amorphous In-Ga-Zn oxide (In:Ga:Zn = 3:1:2), Zn atom (bonded to 4 O; 3.23 Å from the defect) at an O vacancy holding one H (charge -1; as H on metal; the missing O was bonded to 3 In and 1 Zn; nearest metals Zn at 1.7 Å, In at 2.1 Å, In at 2.4 Å, In at 2.5 Å and In at 3.5 Å) | r²SCAN (remark: such values missed their lab check; a learned potential made the glass; it may ionize in a larger cell; metals trap two of the electrons, and in HSE06 such forms are almost never as stable as charge +1) | quadrupole coupling C_Q of ⁶⁷Zn: 27.2 MHz | field-gradient asymmetry η: 0.13
process SiBr₂I₂(g) + e⁻ → SiBr₂I(g) + I⁺(g) + 2e⁻ | PBE0-D3(BJ)//ωB97X-D3(BJ) (remark: not checked against measurements) | thermochemical threshold energy at 0 K: 13.23 eV
Ca-doped polar orthorhombic HfO₂ (Pca2₁) with Ca on 3.12% of cation sites and charge-compensating vacancies on 1.56% of O sites, (111) film at -1% biaxial strain, one quasi-random Hf31CaO63 cell, uniform polarization reversal through the tetragonal structure | PBEsol (remark: not checked against measurements) | switching barrier: 64.7 meV per formula unit | energy of the reversed state relative to the start, with the dopants left in place: 18.5 meV per formula unit | spontaneous polarization (half the charge switched along c): 51.6 μC/cm²
reaction Al(CH3)* + H* → Al* + CH4* on Al-terminated γ-TiAl(110) | rev-vdW-DF2 | Al-C distance in the transition state (breaking bond): 2.17 Å | C-H distance in the transition state (forming bond): 1.48 Å | magnitude of the transition state's imaginary frequency (rigid slab): 1371 cm-1 | zero-point correction to the forward barrier: -0.04 eV
adsorbate-free monoclinic WO₃(001) surface, ordered monolayer of the alcohol C12H26O (R-OH → RO* + H*, R = dodecyl, H* on a surface anion) | BEEF-vdW on rev-vdW-DF2 geometries (remark: this kind of calculation missed its lab check; at one density or more, protons moved, so the layer isn't quite the equation's product) | packing density with the lowest energy per molecule (out of 1.84 and 3.69): 3.69 molecules/nm²
bare Ru(0001) versus methylated amorphous SiO₂ (SiOCH model) with 2.8 Si-CH₃ per nm² and 1.4 OH per nm², initial uptake of dicarbonyl(cyclopentadienyl)(ethyl)ruthenium after the inhibitor aniline (100 Pa; a layer with a one-molecule gap in each cell wherever it stays), precursor at 10 Pa | transition-state theory on rev-vdW-DF2//r²SCAN+rVV10 (no better than guessing on published processes) (remark: this method missed its lab check on sticking probabilities; first steps on ideal surfaces, not a film's selectivity; one patch of a glass that a learned potential made; the slab may have a lower form; this approach missed its lab check on selectivity; uptake on Ru(0001) may be too high; uptake on SiOCH is rough) | log10 of the uptake rate on Ru(0001) over that on SiOCH (150 °C): 14.3 | log10 of the uptake rate on Ru(0001) over that on SiOCH (250 °C): 11.8 | log10 of the uptake rate on Ru(0001) over that on SiOCH (350 °C): 10.4
gaseous CH3CH(CH3)NCH2, 10 Pa in 100 Pa of N2 | unimolecular rate theory on ωB97M(2)//PBE0-D3(BJ) (remark: the same calculation in ωB97M-V missed its lab check on main-group rates; faster routes may be missing) | log10 of an upper bound on the total one-step unimolecular decomposition rate in s⁻¹ (100 °C): -23.9 | log10 of an upper bound on the total one-step unimolecular decomposition rate in s⁻¹ (200 °C): -14.7 | log10 of an upper bound on the total one-step unimolecular decomposition rate in s⁻¹ (300 °C): -8.7 | log10 of an upper bound on the total one-step unimolecular decomposition rate in s⁻¹ (400 °C): -4.4 | temperature at which an upper bound on the total one-step unimolecular decomposition rate reaches 0.01 s⁻¹: 475 °C
Cu_6 on Si(111):CH₃, one CH₃ per outermost Si atom, unreacted with the surface | rev-vdW-DF2 (remark: the same calculation in r2SCAN+rVV10 missed its lab check) | energy of the heaped or upright form less the flat-lying form: -0.03 eV